RPBE//rev-vdW-DF2 run on CHCCHCCH/Ir(100) adsorption system (remark: the same calculation in rev-vdW-DF2 missed its lab check) finished: E_form using CH4 gas and H2 gas as references = 5.93 eV
RPBE//rev-vdW-DF2 run on adsorbed Al(CH3)Cl on RhAl(110) (mixed Al/Rh termination, Al(CH3) precoverage 5.9 nm⁻²), in-plane cell area 1.01 nm² (remark: the same calculation in rev-vdW-DF2 missed its lab check on clean surfaces) finished: formation energy referenced to solid Al and gas-phase CH4, HCl and H2 = -0.41 eV, change in adsorption energy relative to the clean surface (positive = weaker binding) = 1.07 eV
optB88-vdW//rev-vdW-DF2 run on CH3C(C)C(C)CH2 adsorbed on the Al/Ru-terminated RuAl(110) surface (remark: the same calculation in rev-vdW-DF2 missed its lab check) finished: E_form using CH4 gas and H2 gas as references = 6.08 eV
rev-vdW-DF2 run on CH2C(CH2)NH adsorbed on Al/Cu-terminated η2-CuAl(001) (axes b < c < a) (remark: this method missed its lab check) finished: formation energy relative to CH4(g), NH3(g) and H2(g) = 1.57 eV
HISS run on interstitial H near the interface of pseudomorphic Si on Si0.75Ge0.25(001), 2.7 Å into the Si0.75Ge0.25 from interface 1, bonded to 2 Si at charge +1, bonded to 1 Si at charge -1, Fermi level at the VBM of Si0.75Ge0.25, against H2 molecules (remark: one site in one model; not checked against measurements) finished: formation energy (q = +1) = 0.86 eV, formation energy (q = 0) = 1.82 eV, formation energy (q = -1) = 2.52 eV
optB88-vdW//rev-vdW-DF2 run on CHCHCCHCHC/Pt(111) adsorption system (remark: the same calculation in rev-vdW-DF2 missed its lab check) finished: E_form using CH4 gas and H2 gas as references = 6.20 eV
r2SCAN+rVV10//rev-vdW-DF2 run on atomic Si adsorbed on Si-terminated NbSi2(10-12) precovered with 3.9 N per nm², in-plane cell area 1.53 nm² (remark: the same calculation in rev-vdW-DF2 missed its lab check on clean surfaces; the surface itself rearranges; the layer rearranges into a lower form than its reference; the search may have missed a lower arrangement of the layer) finished: E_form using SiH4 gas and H2 gas as references = 0.15 eV, change in adsorption energy relative to the clean surface (positive = weaker binding) = 0.38 eV
HSE06 run on F on O's site in amorphous In2O3, at an O site originally bonded to In at 2.12 Å, In at 2.15 Å, In at 2.17 Å, In at 2.47 Å, Fermi level at the conduction band minimum, against ½F2 and ½O2 (remark: a learned potential made the glass; not checked against measurements; one site in one model; includes a lasting rearrangement of the glass) finished: defect formation energy, q = +1 = -1.78 eV
HISS run on Ge on Si's site near the interface of SiO2 on Si0.75Ge0.25(001) strained to Si, 1.2 Å into the amorphous SiO2 from interface 1, at a site bonded to 4 O, Fermi level at the VBM of Si0.75Ge0.25, against Ge and Si (remark: one site in one model; not checked against measurements) finished: formation energy (q = 0) = 3.88 eV
HSE06 run on single O vacancy near where noncrystalline Al2O3 meets the (11-20) face of ZnO, 2.1 Å inside amorphous Al2O3 from interface 1, site coordinated by 3 Al, Fermi level at the valence band maximum of ZnO, relative to O2 molecules (remark: one site in one model; not checked against measurements) finished: formation energy (q = 0) = 6.25 eV
r²SCAN run on V_O near the a-Y2O3/a-SiO2 interface, in a-Y2O3 2.7 Å from interface 1, at a site bound to 4 Y, Fermi energy at the a-Y2O3 valence-band edge, against the isolated O2 molecule (remark: one site in one model; the defect moves or rebonds away from this site; a lower structure may be missing; not checked against measurements) finished: formation energy (q = +2) = 0.03 eV
HSE06 run on an O vacancy near the interface of Al2SiO5 on GaN(0001), 2.6 Å into the amorphous Al2SiO5 from interface 1, the Ga face, (0001), of GaN against Al2SiO5, at a site bonded to 2 Si, Fermi level at the VBM of GaN, against O2 molecules (remark: one site in one model; includes a wider rearrangement of the stack; not converged with the cell's size; a lower structure may be missing; not checked against measurements) finished: formation energy (q = +2) = 0.72 eV